We ran LAK on r²SCAN+rVV10 geometries on 2H-MoTe2 (space group P63/mmc) with Si replacing 2.08% of the Te atoms (5.4×10²⁰ cm⁻³) (periodically doped bulk layered solid, neutral dopants, cell held at the pristine r2SCAN+rVV10 size and shape, no spin-orbit interaction) (remark: not checked against measurements) and found that its K electron valley energy relative to the conduction band bottom in the undoped host is 0.172 eV, its Δ energy of the K conduction valley above the CBM, doped vs. undoped is -0.005 eV, its E_v − E_v,K (undoped host) is 0.025 eV and its change on doping in the depth of the valence valley at K below the valence band edge is 0.011 eV.

When 2H-MoS2 (space group P63/mmc) with I replacing 1% of the S atoms (3.7×10²⁰ cm⁻³) (periodically doped bulk layered solid, neutral dopants, cell held at the pristine r2SCAN+rVV10 size and shape, no spin-orbit interaction) is calculated with LAK on r²SCAN+rVV10 geometries (remark: not checked against measurements; its carriers are neither clearly free nor bound), the K electron valley energy relative to the conduction band bottom in the undoped host is 0.038 eV.

When 2H-MoTe2 (P63/mmc) with Sb on 2.08% of the Te sites (5.4×10²⁰ cm⁻³) (bulk layered crystal, periodic array of neutral dopants, at the undoped r2SCAN+rVV10 lattice, no spin-orbit coupling) is calculated with r²SCAN on r²SCAN+rVV10 geometries (remark: not checked against measurements), the K electron valley energy relative to the conduction band bottom in the undoped host is 0.139 eV, the Δ energy of the K conduction valley above the CBM, doped vs. undoped is -0.001 eV, the E_v − E_v,K (undoped host) is 0.071 eV and the change on doping in the depth of the valence valley at K below the valence band edge is 0.008 eV.

When 2H-MoTe2 (space group P63/mmc) with O replacing 1% of the Te atoms (2.6×10²⁰ cm⁻³) (periodically doped bulk layered solid, neutral dopants, cell held at the pristine r2SCAN+rVV10 size and shape, no spin-orbit interaction) is calculated with TASK on r²SCAN+rVV10 geometries (remark: not checked against measurements), the K electron valley energy relative to the conduction band bottom in the undoped host is 0.026 eV, the Δ energy of the K conduction valley above the CBM, doped vs. undoped is -0.045 eV, the E_v − E_v,K (undoped host) is 0.040 eV and the change on doping in the depth of the valence valley at K below the valence band edge is 0.048 eV.